| Compound | Space group | Case | Theory | Result |
|---|---|---|---|---|
| Hf5Zr2N2 | C2/m | (401) surface | r2SCAN | workfunction 3.65 eV |
| DyAlO3 | Pnma | (120) surface | r2SCAN | surface energy σ 1.87 J/m² |